Relaxed structures from a DFT study of N on As's site at the As core of the 30° Shockley partial in GaAs (F-43m)

They can include metastable forms and reference structures, such as a clean host or a free molecule. Learned potentials proposed many of the starting structures, and made any amorphous part.

The defect in the dipole's cell (As287Ga288N, charge -1, net moment 1 μB), relaxed in r2SCAN:
576
Lattice="21.4436 -19.6645 0.9696 20.3312 19.6645 -0.8532 0 0 16.0337" pbc="T T T"
As 12.494 9.402 -0.362
Ga 28.77 10.297 -0.285
As 17.183 6.109 -0.186
As 24.165 6.139 -0.153
Ga 19.505 6.928 -0.152
Ga 26.473 6.97 -0.205
As 19.486 9.384 -0.163
As 26.463 9.431 -0.208
Ga 14.829 10.212 -0.234
Ga 21.804 10.201 -0.156
As 14.856 12.675 -0.206
Ga 17.233 3.648 -0.122
Ga 24.222 3.682 -0.1
As 21.808 12.656 -0.12
Ga 17.189 13.487 -0.131
Ga 24.119 13.472 -0.145
As 24.153 15.924 -0.068
Ga 15.163 0.341 0.042
As 17.256 15.944 -0.044
Ga 19.589 16.776 -0.015
As 12.91 -0.572 0.113
Ga 26.855 -2.857 0.235
Ga 12.63 -3.083 0.31
As 31.643 -3.583 0.394
Ga 31.624 -6.066 0.494
Ga 10.73 -5.88 0.472
N 10.73 -3.859 0.456
As 8.461 -6.913 0.599
Ga 6.127 -2.933 0.733
Ga 34.002 -2.803 0.862
As 6.147 -0.458 0.893
Ga 3.914 0.433 0.98
As 41.207 -0.424 1.108
Ga 38.924 0.414 1.165
As 4.23 2.876 1.209
As 34.162 -0.359 1.281
Ga 6.603 3.653 1.279
As 6.644 6.121 1.374
Ga 34.486 3.759 1.507
As 34.522 6.203 1.538
Ga 8.985 6.923 1.554
Ga 11.329 10.252 1.615
As 9.627 -0.704 1.747
As 11.426 2.792 1.677
As 32.188 3.002 1.675
As 13.688 6.119 1.717
Ga 29.909 7.013 1.67
As 29.892 9.454 1.695
Ga 13.739 3.658 1.793
Ga 27.678 3.687 1.848
As 27.624 6.146 1.79
Ga 16.014 6.938 1.802
As 16.001 9.397 1.783
As 22.969 9.391 1.842
Ga 18.327 10.211 1.838
Ga 25.28 10.209 1.803
As 25.274 12.656 1.837
As 18.427 2.849 1.904
As 25.381 2.86 1.909
Ga 20.739 3.668 1.915
As 20.68 6.121 1.859
Ga 22.993 6.939 1.851
As 18.343 12.668 1.876
Ga 20.664 13.485 1.896
As 23.215 -0.419 2.047
As 30.041 -0.405 1.954
Ga 11.782 0.374 2.038
Ga 25.516 0.405 2.008
As 20.719 15.941 1.98
Ga 23.039 16.77 1.962
Ga 9.757 -3.153 2.122
As 16.279 -0.424 2.091
Ga 18.573 0.4 2.053
As 18.728 -16.786 2.211
Ga 21.042 -15.957 2.179
As 21.03 -3.686 2.187
Ga 16.335 -2.874 2.168
Ga 23.345 -2.871 2.19
As 21.106 -13.502 2.254
Ga 16.498 -12.663 2.313
Ga 23.428 -12.687 2.265
As 16.5 -10.215 2.336
As 23.45 -10.229 2.291
Ga 18.81 -9.405 2.292
Ga 25.776 -9.417 2.336
As 18.785 -6.953 2.273
As 25.767 -6.959 2.307
Ga 21.096 -6.139 2.255
As 14.021 -3.725 2.254
As 28.049 -3.678 2.283
Ga 30.371 -2.819 2.32
Ga 11.854 -9.372 2.421
As 11.831 -6.91 2.424
Ga 14.151 -6.164 2.354
Ga 28.092 -6.135 2.377
Ga 32.168 0.661 2.376
As 30.45 -10.262 2.482
As 32.794 -6.934 2.535
Ga 7.244 -6.191 2.608
As 7.374 -3.762 2.624
Ga 35.137 -6.148 2.757
As 35.193 -3.689 2.845
Ga 7.519 0.346 2.778
Ga 37.552 -2.887 2.941
As 2.819 -0.429 2.976
Ga 0.542 0.419 3.037
As 37.785 -0.432 3.154
Ga 35.504 0.373 3.249
As 7.82 2.783 3.265
As 35.614 2.864 3.461
Ga 33.367 7.033 3.549
Ga 10.184 3.58 3.61
As 10.166 6.068 3.587
As 12.497 9.404 3.647
Ga 31.082 3.859 3.689
As 31.048 6.276 3.678
Ga 12.495 6.927 3.696
Ga 28.736 10.239 3.723
As 14.932 2.851 3.841
As 28.84 2.869 3.84
As 17.193 6.126 3.823
Ga 26.464 6.953 3.801
As 19.496 9.396 3.843
As 26.435 9.403 3.799
Ga 14.829 10.22 3.775
As 14.851 12.685 3.806
As 21.911 2.851 3.931
Ga 17.251 3.67 3.89
Ga 24.214 3.671 3.907
As 24.158 6.125 3.854
Ga 19.513 6.94 3.856
Ga 21.814 10.213 3.85
As 21.827 12.669 3.885
Ga 17.184 13.49 3.884
Ga 24.144 13.491 3.858
As 24.231 15.946 3.912
Ga 22.048 0.399 4.039
Ga 28.91 0.386 3.978
As 17.243 15.947 3.978
Ga 19.576 16.775 4.001
As 12.788 -0.451 4.133
As 19.751 -0.419 4.059
As 26.625 -0.419 4.055
Ga 15.08 0.403 4.067
As 22.187 -16.784 4.176
Ga 17.578 -15.96 4.233
Ga 24.522 -15.96 4.189
As 17.522 -3.687 4.187
As 24.524 -3.692 4.218
Ga 19.836 -2.871 4.168
As 17.637 -13.501 4.3
As 24.587 -13.503 4.271
Ga 19.949 -12.683 4.267
Ga 26.925 -12.7 4.336
As 19.964 -10.226 4.293
Ga 15.341 -9.404 4.349
Ga 22.281 -9.411 4.291
As 15.321 -6.96 4.342
As 22.262 -6.956 4.27
Ga 17.619 -6.136 4.273
Ga 24.583 -6.146 4.295
Ga 12.941 -2.907 4.29
Ga 26.843 -2.865 4.251
As 13.025 -10.186 4.412
As 26.953 -10.233 4.352
As 29.298 -6.935 4.408
As 10.656 -3.71 4.377
As 31.659 -3.581 4.4
Ga 29.287 -9.411 4.46
Ga 10.699 -6.156 4.473
Ga 31.63 -6.066 4.5
As 8.396 -6.985 4.6
Ga 6.241 -2.906 4.694
As 6.391 -0.443 4.832
Ga 34.043 -2.841 4.857
Ga 4.08 0.406 4.933
Ga 32.252 0.657 4.861
As 41.157 -0.424 5.138
Ga 38.869 0.417 5.209
As 4.258 2.864 5.204
As 34.375 -0.424 5.279
Ga 6.618 3.647 5.268
As 6.655 6.118 5.366
Ga 34.504 3.772 5.48
As 34.524 6.217 5.534
As 32.225 2.984 5.638
Ga 8.993 6.92 5.557
Ga 11.33 10.254 5.624
As 11.405 2.8 5.694
As 13.686 6.121 5.73
Ga 29.9 7.015 5.711
As 29.889 9.45 5.717
Ga 13.729 3.658 5.81
Ga 27.667 3.687 5.828
As 27.615 6.142 5.799
Ga 16.014 6.941 5.811
As 16.004 9.4 5.789
Ga 18.331 10.213 5.845
Ga 25.273 10.204 5.815
As 30.239 -0.347 5.947
As 18.434 2.857 5.914
As 25.371 2.856 5.918
Ga 20.744 3.67 5.926
As 20.682 6.123 5.867
Ga 22.993 6.937 5.858
As 22.964 9.389 5.851
As 18.353 12.669 5.88
As 25.27 12.652 5.85
Ga 20.676 13.49 5.898
Ga 23.078 16.78 5.946
Ga 18.579 0.406 6.042
Ga 25.475 0.402 6.045
As 20.75 15.945 5.973
As 16.29 -0.418 6.064
As 23.185 -0.424 6.071
Ga 11.607 0.374 6.125
As 18.717 -16.784 6.224
Ga 21.036 -15.957 6.191
As 21.013 -3.686 6.192
Ga 16.391 -2.869 6.204
Ga 23.33 -2.875 6.197
As 21.102 -13.5 6.264
Ga 16.5 -12.66 6.319
Ga 23.425 -12.681 6.274
As 16.497 -10.212 6.346
As 23.45 -10.223 6.299
Ga 18.805 -9.4 6.3
Ga 25.779 -9.412 6.344
As 25.774 -6.951 6.314
As 18.779 -6.947 6.283
Ga 14.153 -6.15 6.347
Ga 21.091 -6.138 6.266
As 14.103 -3.702 6.293
As 28.07 -3.659 6.288
Ga 30.398 -2.781 6.318
Ga 11.873 -9.423 6.446
As 11.859 -6.987 6.45
Ga 28.103 -6.122 6.383
As 30.454 -10.264 6.488
As 32.792 -6.932 6.546
Ga 9.538 -2.966 6.513
Ga 7.243 -6.201 6.633
As 7.253 -3.767 6.709
Ga 35.133 -6.145 6.777
As 35.182 -3.685 6.881
As 2.886 -0.419 6.926
Ga 7.421 0.402 6.934
Ga 37.536 -2.874 6.963
As 9.587 -0.609 7.018
Ga 0.596 0.416 7.001
As 37.703 -0.411 7.207
Ga 35.408 0.458 7.336
As 7.775 2.834 7.297
As 35.593 2.921 7.481
Ga 10.16 3.584 7.625
As 10.162 6.072 7.601
Ga 33.369 7.005 7.569
Ga 31.081 3.736 7.676
As 31.067 6.187 7.678
Ga 12.491 6.932 7.705
As 12.498 9.408 7.655
Ga 28.726 10.238 7.733
As 14.941 2.848 7.848
As 28.81 2.887 7.839
As 17.195 6.132 7.832
Ga 26.456 6.942 7.812
As 26.43 9.393 7.809
Ga 14.833 10.218 7.783
As 14.862 12.68 7.811
Ga 28.994 0.442 7.912
As 21.909 2.851 7.944
Ga 17.25 3.678 7.897
Ga 24.214 3.671 7.918
As 24.151 6.123 7.865
Ga 19.515 6.942 7.865
As 19.493 9.397 7.854
Ga 21.811 10.212 7.86
As 21.82 12.667 7.897
Ga 17.196 13.492 7.886
Ga 24.134 13.487 7.869
As 24.179 15.941 7.945
As 26.693 -0.41 8.031
As 17.273 15.948 7.973
Ga 19.614 16.777 8.002
As 12.899 -0.433 8.116
As 19.718 -0.417 8.078
Ga 15.157 0.398 8.067
Ga 22.018 0.398 8.06
As 22.2 -16.786 8.174
Ga 17.578 -15.953 8.249
Ga 24.534 -15.964 8.186
As 17.547 -3.683 8.224
As 24.524 -3.686 8.223
Ga 19.851 -2.869 8.192
As 17.634 -13.496 8.312
As 24.593 -13.506 8.27
Ga 19.948 -12.679 8.277
Ga 26.931 -12.707 8.335
As 19.963 -10.222 8.301
Ga 22.282 -9.409 8.299
As 22.266 -6.953 8.277
Ga 17.612 -6.135 8.288
Ga 24.587 -6.142 8.3
Ga 12.944 -2.888 8.298
Ga 26.848 -2.859 8.251
As 13.025 -10.213 8.448
As 26.955 -10.238 8.357
Ga 15.333 -9.404 8.361
As 15.308 -6.955 8.35
As 29.295 -6.937 8.417
As 31.643 -3.582 8.411
Ga 29.287 -9.414 8.465
Ga 10.724 -6.239 8.491
Ga 31.624 -6.066 8.511
As 10.708 -3.833 8.489
As 8.398 -6.996 8.617
Ga 6.147 -2.869 8.747
Ga 34.003 -2.802 8.878
As 6.224 -0.406 8.919
Ga 3.967 0.421 8.984
As 41.228 -0.423 9.121
Ga 38.938 0.413 9.18
As 4.231 2.875 9.223
As 34.161 -0.358 9.297
Ga 6.593 3.672 9.29
As 6.644 6.135 9.388
Ga 34.484 3.767 9.529
As 34.516 6.213 9.565
Ga 8.989 6.923 9.569
Ga 11.331 10.254 9.633
As 11.417 2.794 9.7
As 32.187 3.004 9.693
As 13.688 6.125 9.736
Ga 29.906 7.005 9.69
As 29.89 9.442 9.712
Ga 13.728 3.663 9.81
As 27.62 6.137 9.808
Ga 16.014 6.943 9.821
As 16.004 9.402 9.801
Ga 25.273 10.204 9.823
As 18.426 2.855 9.924
As 25.378 2.855 9.927
Ga 20.738 3.668 9.935
Ga 27.675 3.681 9.867
As 20.678 6.122 9.878
Ga 22.99 6.936 9.87
As 22.963 9.389 9.861
Ga 18.33 10.215 9.856
As 18.349 12.673 9.893
As 25.271 12.653 9.857
Ga 20.672 13.491 9.912
As 9.517 -0.616 9.96
As 30.041 -0.404 9.97
Ga 25.513 0.402 10.025
As 20.746 15.946 10.003
Ga 23.075 16.776 9.991
As 16.262 -0.417 10.117
As 23.212 -0.422 10.063
Ga 11.697 0.364 10.097
Ga 18.558 0.404 10.078
As 18.733 -16.786 10.226
Ga 21.048 -15.96 10.194
As 21.021 -3.685 10.212
Ga 16.385 -2.868 10.23
Ga 23.338 -2.874 10.21
As 21.108 -13.503 10.268
Ga 16.494 -12.662 10.332
Ga 23.431 -12.688 10.279
As 23.45 -10.23 10.305
Ga 18.805 -9.401 10.31
Ga 25.777 -9.421 10.349
As 25.767 -6.961 10.321
As 18.783 -6.949 10.29
Ga 21.094 -6.138 10.273
As 14.093 -3.696 10.311
As 28.047 -3.678 10.298
Ga 30.369 -2.818 10.335
As 16.495 -10.213 10.355
Ga 14.148 -6.145 10.363
Ga 28.092 -6.136 10.393
Ga 32.168 0.662 10.393
As 30.453 -10.261 10.499
Ga 11.872 -9.421 10.482
As 11.855 -6.984 10.504
Ga 9.554 -2.957 10.523
As 32.796 -6.932 10.551
Ga 7.244 -6.199 10.642
As 7.266 -3.763 10.706
Ga 35.139 -6.147 10.773
As 35.198 -3.688 10.859
Ga 7.538 0.396 10.911
Ga 37.558 -2.887 10.954
As 2.852 -0.422 10.992
Ga 0.566 0.416 11.052
As 37.79 -0.432 11.166
Ga 35.507 0.373 11.262
As 7.784 2.834 11.301
As 35.616 2.864 11.477
Ga 10.158 3.578 11.621
As 10.164 6.068 11.61
Ga 33.367 7.033 11.592
Ga 31.082 3.859 11.709
As 31.047 6.275 11.7
Ga 12.491 6.926 11.714
As 12.496 9.404 11.666
Ga 28.736 10.234 11.736
As 17.188 6.121 11.841
Ga 26.463 6.951 11.817
As 26.434 9.4 11.816
Ga 14.828 10.219 11.793
As 14.851 12.684 11.823
As 14.92 2.842 11.857
As 21.911 2.85 11.949
As 28.84 2.868 11.859
Ga 17.241 3.664 11.907
Ga 24.213 3.67 11.925
As 24.157 6.124 11.872
Ga 19.509 6.937 11.875
As 19.493 9.393 11.862
Ga 21.812 10.211 11.87
As 21.825 12.668 11.906
Ga 17.185 13.49 11.899
Ga 24.142 13.49 11.879
Ga 28.911 0.386 11.995
As 17.245 15.946 11.993
As 24.235 15.945 11.975
Ga 19.579 16.775 12.014
As 19.753 -0.421 12.075
As 26.626 -0.42 12.071
Ga 15.049 0.393 12.101
Ga 22.049 0.398 12.056
As 22.191 -16.785 12.192
Ga 17.58 -15.961 12.249
Ga 24.524 -15.96 12.203
As 24.525 -3.694 12.234
Ga 19.841 -2.873 12.208
As 12.743 -0.453 12.196
As 17.639 -13.502 12.316
As 24.589 -13.503 12.287
Ga 19.952 -12.684 12.281
As 19.965 -10.227 12.308
Ga 22.283 -9.413 12.306
As 22.264 -6.958 12.286
Ga 17.621 -6.137 12.296
Ga 24.585 -6.148 12.311
As 17.529 -3.688 12.251
Ga 12.93 -2.905 12.323
Ga 26.843 -2.866 12.268
Ga 26.925 -12.697 12.353
As 26.954 -10.231 12.37
Ga 15.339 -9.4 12.37
As 15.32 -6.956 12.353
As 29.299 -6.935 12.424
As 31.66 -3.581 12.415
As 13.026 -10.186 12.483
Ga 29.287 -9.411 12.475
Ga 10.693 -6.148 12.515
Ga 31.63 -6.065 12.516
As 8.394 -6.991 12.63
As 10.649 -3.701 12.616
Ga 6.245 -2.909 12.781
Ga 34.043 -2.841 12.87
As 6.359 -0.445 12.901
Ga 32.253 0.656 12.877
Ga 4.059 0.41 12.989
As 41.161 -0.423 13.148
Ga 38.872 0.416 13.221
As 4.249 2.869 13.229
As 34.376 -0.426 13.292
Ga 6.603 3.666 13.299
As 6.648 6.13 13.397
Ga 34.508 3.764 13.5
As 34.531 6.206 13.56
Ga 8.989 6.924 13.575
Ga 11.329 10.254 13.641
As 11.375 2.762 13.722
As 32.226 2.982 13.655
As 13.673 6.099 13.748
Ga 29.904 7.023 13.731
As 29.891 9.462 13.735
Ga 13.709 3.628 13.826
Ga 27.669 3.692 13.846
As 27.62 6.15 13.817
Ga 16.002 6.926 13.829
As 15.997 9.388 13.807
Ga 25.276 10.2 13.835
As 18.429 2.848 13.929
As 25.374 2.859 13.935
Ga 20.74 3.666 13.943
As 20.68 6.119 13.885
Ga 22.993 6.935 13.876
As 22.965 9.386 13.87
Ga 18.324 10.204 13.863
As 25.262 12.645 13.871
As 18.345 12.662 13.897
Ga 20.667 13.484 13.916
As 30.24 -0.348 13.964
As 20.729 15.94 13.996
Ga 23.05 16.774 13.976
As 16.296 -0.434 14.073
As 23.191 -0.423 14.086
Ga 18.585 0.398 14.058
Ga 25.48 0.404 14.061
As 18.718 -16.785 14.239
Ga 21.037 -15.958 14.206
As 21.028 -3.689 14.218
Ga 23.341 -2.874 14.218
As 21.104 -13.501 14.279
Ga 16.504 -12.661 14.335
Ga 23.426 -12.682 14.29
As 23.452 -10.224 14.315
Ga 18.811 -9.404 14.317
As 18.784 -6.953 14.301
As 25.776 -6.952 14.331
Ga 21.095 -6.141 14.284
As 28.072 -3.659 14.304
Ga 16.342 -2.88 14.259
Ga 30.4 -2.782 14.334
Ga 11.618 0.349 14.26
As 16.502 -10.213 14.362
Ga 25.78 -9.413 14.362
Ga 14.153 -6.151 14.353
Ga 28.104 -6.122 14.4
As 14.025 -3.714 14.359
As 30.451 -10.262 14.507
Ga 11.856 -9.368 14.505
As 11.838 -6.907 14.523
As 32.791 -6.932 14.562
Ga 7.231 -6.217 14.663
Ga 35.132 -6.146 14.793
As 7.326 -3.789 14.785
As 35.178 -3.686 14.896
Ga 9.703 -3.152 14.903
Ga 37.532 -2.875 14.976
As 2.852 -0.423 14.958
Ga 0.571 0.418 15.025
Ga 7.361 0.371 14.995
As 37.704 -0.414 15.219
As 9.542 -0.696 15.274
As 7.772 2.807 15.314
Ga 35.409 0.452 15.351
As 35.597 2.911 15.498
Ga 10.153 3.585 15.645
As 10.155 6.07 15.619
Ga 33.369 7.006 15.584
Ga 31.083 3.736 15.693
As 31.069 6.189 15.696
Ga 12.487 6.925 15.722
Ga 28.996 0.444 15.929
As 14.916 2.8 15.863
As 28.812 2.89 15.856
As 26.696 -0.408 16.048
As 21.916 2.856 15.959
As 19.731 -0.418 16.091
Ga 22.029 0.401 16.074
As 22.193 -16.785 16.195
Ga 24.526 -15.961 16.206
As 17.547 -3.694 16.239
As 24.534 -3.685 16.241
Ga 19.853 -2.869 16.208
Ga 17.579 -15.955 16.265
As 17.638 -13.497 16.327
As 24.589 -13.503 16.291
Ga 19.951 -12.681 16.293
As 19.968 -10.225 16.318
Ga 22.285 -9.41 16.317
As 22.27 -6.955 16.294
Ga 17.612 -6.146 16.304
Ga 24.59 -6.141 16.318
Ga 26.926 -12.703 16.362
As 26.953 -10.236 16.379
Ga 15.341 -9.403 16.376
As 15.307 -6.957 16.363
As 29.294 -6.936 16.434
As 13.031 -10.209 16.463
Ga 29.285 -9.412 16.484
